DFT results

With LAK on r2SCAN geometries, we obtain for an In atom (bonded to 5 O at 2.06 to 2.33 Å) in low-density a-InGaZnO4 (ρ = 5.24 g/cm³) (defect-free, melt-quenched sample 5) (remark: such values missed their lab check, which had only other elements; a learned potential made the glass; the sign means little, as η is near 1) a quadrupole coupling C_Q of ¹¹⁵In of -240 MHz. Calculations on an In atom (bonded to 5 O at 2.08 to 2.17 Å) in amorphous In-Ga-Zn oxide (In:Ga:Zn = 2:1:1) (defect-free, quenched sample 2) with r2SCAN with semicore states (remark: such values missed their lab check, which had only other elements; a learned potential made the glass; the sign means little, as η is near 1) yield a quadrupole coupling C_Q of ¹¹⁵In of 167 MHz. With r2SCAN, we obtain for an In atom (bonded to 6 O; to 5 O without the defect; 3.74 Å from the defect) at interstitial H (charge +1; as a hydroxyl; nearest metals In at 2.5 Å, In at 2.6 Å, In at 2.7 Å, In at 2.7 Å and In at 2.7 Å) in a-In2O3 (remark: such values missed their lab check, which had only other elements; a learned potential made the glass) a quadrupole coupling C_Q of ¹¹⁵In of -166 MHz and a field-gradient asymmetry η of 0.88. Calculations on an In atom (bonded to 5 O; to 6 O without the defect; 2.52 Å from the defect) at an O vacancy (charge +2; the missing O was bonded to 2 In, 1 Ga and 1 Zn; nearest metals Zn at 2.1 Å, In at 2.5 Å, In at 2.5 Å, Ga at 2.7 Å and In at 3.5 Å) in amorphous indium gallium zinc oxide with an atomic ratio of In:Ga:Zn = 3:1:1 with LAK on r2SCAN geometries (remark: such values missed their lab check, which had only other elements; a learned potential made the glass; includes a lasting rearrangement of the glass) yield a quadrupole coupling C_Q of ¹¹⁵In of 116 MHz. Calculations on an In atom (bonded to 6 O at 2.11 to 2.34 Å) in amorphous indium gallium zinc oxide with an atomic ratio of In:Ga:Zn = 4:1:1 (defect-free, melt-quenched sample 3) with r2SCAN with semicore states (remark: such values missed their lab check, which had only other elements; a learned potential made the glass) yield a quadrupole coupling C_Q of ¹¹⁵In of -212 MHz. Calculations on an In atom (with a share of the trapped electrons; neighbours O at 2.15, 2.23, 2.24, 2.27 and 2.31 Å; nearest metal In at 2.79 Å; 1.99 Å from the defect) at an O vacancy (charge 0; the missing O was bonded to 3 In and 1 Ga; nearest metals In at 1.7 Å, In at 2.0 Å, Ga at 2.2 Å, In at 2.7 Å and Ga at 3.3 Å) in amorphous In-Ga-O with In:Ga = 2:1 with LAK on r2SCAN geometries (remark: such values missed their lab check, which had only other elements; a learned potential made the glass; includes a lasting rearrangement of the glass) yield a quadrupole coupling C_Q of ¹¹⁵In of -135 MHz and a field-gradient asymmetry η of 0.49. With LAK on r2SCAN geometries, we obtain for an In atom (bonded to 6 O; 3.31 Å from the defect) at interstitial H (charge -1; as H on metal; nearest metals Zn at 1.6 Å, In at 2.1 Å, Zn at 2.6 Å, Zn at 2.7 Å and Zn at 3.1 Å) in amorphous indium gallium zinc oxide with an atomic ratio of In:Ga:Zn = 3:1:2 (remark: such values missed their lab check, which had only other elements; a learned potential made the glass; usually not the lowest form at this charge) a quadrupole coupling C_Q of ¹¹⁵In of -221 MHz. Calculations on an In atom (bonded to 6 O; 3.57 Å from the defect) at an O vacancy (charge 0; the missing O was bonded to 2 In and 1 Ga; nearest metals Ga at 1.8 Å, In at 2.1 Å, In at 2.6 Å, In at 3.1 Å and In at 3.2 Å) in amorphous indium gallium zinc oxide with an atomic ratio of In:Ga:Zn = 10:1:1 with r2SCAN (remark: such values missed their lab check, which had only other elements; a learned potential made the glass; it may ionize in a larger cell) yield a quadrupole coupling C_Q of ¹¹⁵In of -204 MHz and a field-gradient asymmetry η of 0.74.